When RhNiCuAl [No. 99] is calculated with PBEsol, the DOS near E_F (about ±0.2 eV) is 0.728 states/eV per atom and the average electron speed at the Fermi level is 2.921 10⁵ m/s. When CdCoO2 [P4/mmm] is calculated with rev-vdW-DF2, the DOS near E_F (about ±0.2 eV) is 0.826 states/eV per atom, the average electron speed at the Fermi level is 2.454 10⁵ m/s, the spin polarization P close to the Fermi level is -73.87 % and the max. atomic spin moment m_s is 1.503 μB. We ran TPSS on Zr2SiAs [No. 31] and found that its DOS near E_F (about ±0.2 eV) is 0.430 states/eV per atom. When NiAg2 [No. 71] is calculated with rSCAN, the DOS near E_F (about ±0.2 eV) is 0.627 states/eV per atom and the average electron speed at the Fermi level is 4.531 10⁵ m/s. When NbTa2CN2 [P-6m2] is calculated with LDA, the DOS near E_F (about ±0.2 eV) is 0.390 states/eV per atom. When Ta2Be [No. 140] is calculated with PBE, the DOS near E_F (about ±0.2 eV) is 0.692 states/eV per atom. When Co2Pd2GeSi3 [No. 6] (at the lattice parameters of Co2Ni2GeSi3) is calculated with RPBE, the DOS near E_F (about ±0.2 eV) is 0.292 states/eV per atom. We ran LDA on BAlAsSb [No. 25] and found that its DOS near E_F (about ±0.2 eV) is 0.043 states/eV per atom. We ran PBE on Ga3Sb2As [No. 156] and found that its DOS near E_F (about ±0.2 eV) is 0.031 states/eV per atom. We ran LDA on WCo [No. 187] (at the lattice parameters of WRu) and found that its DOS near E_F (about ±0.2 eV) is 1.116 states/eV per atom, its average electron speed at the Fermi level is 3.359 10⁵ m/s, its spin polarization P close to the Fermi level is -8.66 % and its max. atomic spin moment m_s is 0.569 μB. When TaNbCN [Pmm2] (-1% uniaxial strain along [010]) is calculated with PBEsol, the DOS near E_F (about ±0.2 eV) is 0.519 states/eV per atom. When a sheet of Mg2FeO6 is calculated with PBEsol (remark: doubtful: the run may have ended in a false, metastable or unconverged electronic or spin state), the DOS near E_F (about ±0.2 eV) is 1.415 states/eV per atom, the spin polarization P close to the Fermi level is -3.51 % and the max. atomic spin moment m_s is 2.244 μB. We ran LDA on CrSSe [No. 156] and found that its DOS near E_F (about ±0.2 eV) is 0.583 states/eV per atom, its average electron speed at the Fermi level is 3.255 10⁵ m/s, its spin polarization P close to the Fermi level is 76.65 % and its max. atomic spin moment m_s is 2.273 μB. We ran SCAN on Au3Se2 [No. 99] and found that its DOS near E_F (about ±0.2 eV) is 0.481 states/eV per atom. When L10 VIr [P4/mmm] (-0.75% biaxial strain in the (001) plane) is calculated with WC, the DOS near E_F (about ±0.2 eV) is 1.066 states/eV per atom and the average electron speed at the Fermi level is 4.659 10⁵ m/s. We ran LDA on HfCo2Si2 [I4/mmm] and found that its DOS near E_F (about ±0.2 eV) is 0.537 states/eV per atom. When MoAg [No. 65] is calculated with r2SCAN, the DOS near E_F (about ±0.2 eV) is 0.651 states/eV per atom and the average electron speed at the Fermi level is 5.983 10⁵ m/s. When CdInTeSe [P4/mmm] (+4.5% uniaxial strain along [110]) is calculated with PBE+rVV10L, the DOS near E_F (about ±0.2 eV) is 0.233 states/eV per atom and the average electron speed at the Fermi level is 10.84 10⁵ m/s. We ran PBEsol on rammelsbergite (nickel diarsenide) [No. 58] (under biaxial strain of +1.6% in the (001) plane) and found that its DOS near E_F (about ±0.2 eV) is 0.417 states/eV per atom, its ΔE vs. the undeformed cell is 4.615 meV/atom and its mean in-plane stress (negative in compression) is 2.768 GPa. We ran PBE+D3(BJ) on VHfTaSe6 [No. 156] (+3% (0001) biaxial strain, out-of-plane dimension fixed) and found that its DOS near E_F (about ±0.2 eV) is 0.471 states/eV per atom, its spin polarization P close to the Fermi level is 42.06 %, its max. atomic spin moment m_s is 1.271 μB, its ΔE vs. the undeformed cell is 16.11 meV/atom and its mean in-plane stress (negative in compression) is 3.906 GPa. When NiCu [No. 187] (-3% (0001) biaxial strain, out-of-plane dimension fixed) is calculated with LDA (remark: doubtful), the DOS near E_F (about ±0.2 eV) is 1.130 states/eV per atom. When PdAs2 [I4/mmm] (-1.2% biaxial strain in the (001) plane) is calculated with vdW-DF-cx, the DOS near E_F (about ±0.2 eV) is 0.440 states/eV per atom, the average electron speed at the Fermi level is 7.513 10⁵ m/s, the ΔE vs. the undeformed cell is 1.587 meV/atom and the mean in-plane stress (negative in compression) is -1.029 GPa. When VW [No. 65] (under biaxial strain of -3% in the (001) plane) is calculated with PBE, the DOS near E_F (about ±0.2 eV) is 0.856 states/eV per atom, the average electron speed at the Fermi level is 5.150 10⁵ m/s, the ΔE vs. the undeformed cell is 32.21 meV/atom and the mean in-plane stress (negative in compression) is -11.80 GPa. When LiRuPb2 [Fm-3m] is calculated with MS2, the DOS near E_F (about ±0.2 eV) is 0.460 states/eV per atom and the average electron speed at the Fermi level is 5.197 10⁵ m/s. We ran PBEsol on PtCu3 [No. 12] (strained +6.75% in shear between [100] and [010]) and found that its DOS near E_F (about ±0.2 eV) is 0.360 states/eV per atom, its average electron speed at the Fermi level is 6.676 10⁵ m/s, its ΔE vs. the undeformed cell is 10.44 meV/atom and its shear stress is 4.082 GPa. When Mn2PAs [No. 26] (under biaxial strain of -0.75% in the (001) plane) is calculated with PBE, the DOS near E_F (about ±0.2 eV) is 0.544 states/eV per atom, the spin polarization P close to the Fermi level is -51.26 %, the max. atomic spin moment m_s is 1.684 μB, the ΔE vs. the undeformed cell is 1.439 meV/atom and the mean in-plane stress (negative in compression) is -2.119 GPa. We ran PBE on InAl [No. 166] (P = 8 GPa) and found that its DOS near E_F (about ±0.2 eV) is 0.400 states/eV per atom and its average electron speed at the Fermi level is 14.29 10⁵ m/s. We ran r2SCAN on IrMoO5 [Amm2] (+1.2% biaxial strain in the (001) plane) and found that its DOS near E_F (about ±0.2 eV) is 0.259 states/eV per atom, its ΔE vs. the undeformed cell is 6.117 meV/atom and its mean in-plane stress (negative in compression) is 6.429 GPa. When CrNbSe4 [No. 65] is calculated with PBEsol, the DOS near E_F (about ±0.2 eV) is 0.534 states/eV per atom and the spin polarization P close to the Fermi level is 28.95 %. When Co2Ni2GeSi3 [No. 6] (uniaxially strained by +1% along [001]) is calculated with PBEsol, the DOS near E_F (about ±0.2 eV) is 0.347 states/eV per atom, the ΔE vs. the undeformed cell is 0.642 meV/atom and the σ (uniaxial, tension positive) is 1.648 GPa. We ran r2SCAN on SnGe [No. 194] and found that its DOS near E_F (about ±0.2 eV) is 0.485 states/eV per atom, its average electron speed at the Fermi level is 10.44 10⁵ m/s and its energy difference ΔE with respect to the P3m1 phase is 199.3 meV/atom. We ran LDA on LiBe2SiGe [No. 129] (-1.5% (001) biaxial strain, out-of-plane dimension fixed) (remark: doubtful) and found that its DOS near E_F (about ±0.2 eV) is 0.189 states/eV per atom.